A neutral Se vacancy (site 4 of 5) in Sn3Ge2Se10 [P-1] (30-atom cell, from the pure elements) was studied in HSE06+D3(BJ) (remark: doubtful: it includes the strain energy of another functional's geometry), where its E_f equals 1.8 eV.

Within PET-OMAD-S (machine-learned potential), N2 Ti1 Zr1(001) surface [I41/amd, No. 141] (6.6 Å film) is found to have a surface energy γ of 1.4 J/m².

A (100) slab of Al2 Au2 Zr1 (about 8 Å thick, with Sn for the outermost Al) was studied in HSE06, where its theoretical Eg equals 0.0 eV.

Within PBEsol, a neutral O vacancy (site 2 of 4) in Zn2GeO4 [R-3] (42-atom cell, from the pure elements) is found to have an E_f of 3.8 eV.

Within MS-B86bl, C3 Cr1 Mo1 W1 [P-6, No. 174] is found to have a D(E) averaged from about 0.4 eV below to about 0.4 eV above EF of 0.260 states/eV per atom.

Within r2SCAN+SOC, a neutral Pd vacancy (13-fold site) in Al1 Pd3 [P4/mbm, No. 127] (32-atom cell, Pd-rich) (remark: doubtful: it includes the strain energy of another functional's geometry) is found to have an E_f of 1.6 eV.

Ge4 S2 Sn1 Te3(11-20) surface [R3m, No. 160] (4.1 Å film) was studied in PBEsol, where its IP equals 4.8 eV.

A substitutional Hg impurity at the Al site in Al2 C1 S1 [P-4m2, No. 115] (1 in 16) was studied in r2SCAN, where its total magnetization of the cell equals 1 μ_B and its maximum atom-resolved spin moment equals 0.174 μ_B.